At the DFT (PBEsol) level, a Sc₃GeTe₂(001) slab [Fddd] (12.0 Å film) shows an E_vac − E_F of 3.80 eV.

At the DFT (PBEsol) level, a film, in (11-20) orientation, of LaAuCu₂ (about 9 Å thick (on the ordered crystal's own axes)) shows an E_vac − E_F of 3.78 eV.

According to DFT (r2SCAN), a HfNb₂MoC₄(010) slab [C2/m] (7.9 Å film) has an E_vac − E_F of 3.69 eV.

At the DFT (PBEsol) level, a Sc₄ZrN₅(010) slab [Immm] (6.7 Å film) (remark: doubtful) shows an E_vac − E_F of 2.53 eV.

According to r2SCAN+SOC, a sheet of NiTa2Se6 has an E_vac − E_F of 5.19 eV.

According to DFT (PBEsol), a Mg₄HfAg₅(101) slab [P4/mmm] (12.5 Å film) has an E_vac − E_F of 3.91 eV.

According to vdW-DF-cx, the (10-10) surface of YIrBi [P-62m] (13.1 Å film) has an E_vac − E_F of 2.84 eV.

At the DFT (PBEsol) level, an AgCu₃(110) slab [Imma] (7.9 Å film) shows an E_vac − E_F of 4.49 eV.

According to vdW-DF3-opt1, a MgLaRhSi₂(100) slab [I-4m2] (10.3 Å film) has an E_vac − E_F of 3.82 eV.

According to DFT (PBEsol), a Hf₄CuZn(110) slab [P4/mmm] (4.5 Å film) has an E_vac − E_F of 4.21 eV.

At the vdW-DF-cx level, a Ti₂Co₂Cu(101) slab [P4/mbm] (10.5 Å film) shows an E_vac − E_F of 3.30 eV.

At the BEEF-vdW level, the (0001) surface of MgAg3 [P63/mmc] (9.5 Å film) shows an E_vac − E_F of 4.44 eV.

At the hybrid DFT (HSE06) level, an In₃Se(11-20) slab [R-3m] (5.9 Å film) (remark: doubtful) shows an E_vac − E_F of 3.91 eV.

At the DFT (r2SCAN) level, the (010) surface of Zr2Ta3Si4 [P21/c] (13.6 Å film) shows an E_vac − E_F of 3.61 eV.

At the hybrid DFT (HSE06) level, a film, in (11-20) orientation, of NiAuIn₂ (about 8 Å thick, with Al for the outermost In) shows an E_vac − E_F of 4.41 eV.

According to hybrid DFT (HSE06), a FeCoSi(010) slab [Pnma] (5.6 Å film) (remark: doubtful) has an E_vac − E_F of 4.69 eV.

At the hybrid DFT (HSE06) level, a film, in (001) orientation, of LaAu (about 9 Å thick, with Si for the outermost Au) shows an E_vac − E_F of 2.80 eV.

At the HISS level, a HfTi₄C₅(110) slab [C2/m] (8.8 Å film) shows an E_vac − E_F of 4.05 eV.

At the DFT (r2SCAN) level, a CaZn₄Al₂(101) slab [I4/mmm] (4.1 Å film) shows an E_vac − E_F of 4.53 eV.

According to DFT (r2SCAN), a VRh₂Pt(100) slab [Ama2] (8.6 Å film) has an E_vac − E_F of 5.24 eV.

According to hybrid DFT (HSE06), an AgCu₉(100) slab [C2/m] (12.1 Å film) has an E_vac − E_F of 4.13 eV.

According to vdW-DF-cx, a Hf₂ZrN₂(11-20) slab [R3m] (11.2 Å film) has an E_vac − E_F of 2.94 eV.

According to DFT (PBEsol), a Fe₄Pd₄Ni₅(100) slab [I4/m] (14.0 Å film) has an E_vac − E_F of 4.63 eV.

According to DFT-LDA, the (100) surface of Sc2AgGa2 [P4/mbm] (10.1 Å film) has an E_vac − E_F of 3.85 eV.